V4ZnAl (P4/mmm)
functional: r2SCAN
C_abs/V of a small sphere in water (400–700 nm): 10 μm²/μm³
C_abs/V of a small sphere in water (700–1350 nm): 3.7 μm²/μm³

La5CaS6 (C2/m, monoclinic)
functional: r²SCAN+rVV10
enthalpy of formation: -2.44 eV per atom

RhFe3Zr2 (P63/mmc, hexagonal)
functional: r2SCAN
maximum integrated spin magnetization within an atomic sphere: 2.58 Bohr magnetons
energy by which the best altermagnetic configuration is favored over the best non-altermagnetic one: -274 meV per magnetic atom

Pd4PtAu4 (I4/mmm)
functional: r2SCAN
number of 4d electrons per palladium atom in filled states: 9.4
occupied Pd 4d band center relative to the Fermi level: -2.20 eV
number of 5d electrons per platinum atom in filled states: 9.1
occupied Pt 5d band center relative to the Fermi level: -2.53 eV
number of 5d electrons per gold atom in filled states: 9.7
occupied Au 5d band center relative to the Fermi level: -4.01 eV

SnTiHf (P63/mmc, hexagonal)
functional: r2SCAN
free-carrier plasma energy without interband screening: 1.55 eV
lowest unscreened intraband plasma energy over electric-field directions: 1.22 eV
lowest plasmon frequency: 16.22 eV
solar absorptivity of the opaque material: 44 %
luminous transmittance of a 10 nm thick film: 26 %
width of the hyperbolic region: 0.00 eV

Au2ScSr (P4/mmm, tetragonal)
functional: r2SCAN
real part of the relative permittivity at 633 nm: -2.3
absorptive part ε_2 of the complex permittivity for 633 nm light: 8.4

Sc3CoPt2 (Cmmm)
functional: r2SCAN
enthalpy of formation: -1.01 eV per atom

AgNi8Y3 (R3m, rhombohedral)
functional: r2SCAN
net spin moment: 0.08 Bohr magnetons per atom

La2Pd8B (Amm2)
functional: r2SCAN
avg. Bader charge (La): 1.66 e
avg. Bader charge (Pd): -0.44 e
avg. Bader charge (B): 0.17 e

Zr3B4 (Immm, orthorhombic)
functional: r2SCAN
real part of the relative permittivity at 633 nm: 5.6
absorptive part ε_2 of the complex permittivity for 633 nm light: 15

GaZr2Sb (P21/m, monoclinic)
functional: r2SCAN
free-carrier plasma energy without interband screening: 2.86 eV
lowest unscreened intraband plasma energy over electric-field directions: 2.70 eV
lowest plasmon frequency: 16.51 eV
solar absorptivity of the opaque material: 47 %
luminous transmittance of a 10 nm thick film: 27 %
width of the hyperbolic region: 0.00 eV

Ag3(AsF6)Br2 (C2/m)
functional: r2SCAN
volume: 18.1 A^3/atom

MgAgGa2 (I4/mmm)
functional: r2SCAN
plasma frequency ω_p: 7.53 eV
root mean square (RMS) electron velocity on the Fermi surface: 11.3 ×10⁵ m/s
figure of merit ρ_0λ: 10.3 ×10⁻¹⁶ Ω m²
lowest Drude plasma frequency: 6.44 eV
Drude plasma energy (maximum over directions): 8.01 eV
resistivity–mean free path product along the best axis: 9.36 ×10⁻¹⁶ Ω m²

PtCs3H5 (P4/mbm, tetragonal)
functional: r2SCAN
number of 5p electrons per cesium atom in filled states: 6.0
band center ε_5p − E_VBM of occupied Cs states: -8.58 eV
number of 5d electrons per platinum atom in filled states: 9.1
band center ε_5d − E_VBM of occupied Pt states: -1.77 eV
number of 1s electrons per hydrogen atom in filled states: 1.4
band center ε_1s − E_VBM of occupied H states: -2.44 eV

BaSiF (R-3m, rhombohedral)
functional: r2SCAN
formation energy relative to the convex hull: 78 meV/atom
cohesive energy per atom: 4.77 eV per atom
D_calc: 4.43 g/cm^3

NaLi2PdCl6 (P1)
functional: r2SCAN
hole mass m_h at 16 degrees from [01−1]: 5.2 m_e
hole mass m_h at 6 degrees from [1−1−1]: 10 m_e
hole band mass in a direction inclined at 18° to [100]: 21 m_e

Rh4La4O11 (Pm, monoclinic)
functional: r²SCAN+SOC
energy separation of the spin-split valence bands: 23 meV
linear-in-k valence-band spin-splitting parameter: 1.4 eV Å
conduction-band spin splitting: 9 meV

SnAuPdLa (P-3m1, trigonal)
functional: r2SCAN
calculated electronic band gap: 0.00 eV

Pt4Ca2Si3Sb (P-4m2, tetragonal)
functional: r2SCAN
Sb NQCC (absolute value): 232 MHz
highest ν_NQR(Sb): 69.6 MHz

LaPb2TlBr8 (P2/m, monoclinic)
functional: r²SCAN+rVV10
first-neighbor distance r(La–Br): 2.93 angstrom
first-neighbor distance r(Pb–Br): 2.94 angstrom
first-neighbor distance r(Tl–Br): 3.22 angstrom

Co2Hf5 (C2/c, monoclinic)
functional: r2SCAN
principal component of the electric field gradient at the cobalt site: 5.35 ×10²¹ V/m²
Co quadrupolar asymmetry parameter η_Q: 0.75
Co NQCC (absolute value): 54.4 MHz
highest ν_NQR(Co): 11.0 MHz

MnKO4 (Pnma, orthorhombic)
functional: r2SCAN
formation energy relative to the convex hull: 25 meV/atom
cohesive energy per atom: 4.13 eV per atom
D_calc: 2.79 g/cm^3
experiment: cohesive energy = 2203.8 kJ/mol (298 K), density = 2.7 g/cm³ (orthorhombic, 298 K)

V4Ta2Ge3C3 (C2/c, monoclinic)
functional: r2SCAN
D(E_F): 0.50 per eV per atom

Au2LaAs2 (Cmcm, orthorhombic)
functional: r2SCAN
interband ε_2 at 3 eV: 14
interband ε_2 at 5 eV: 7.1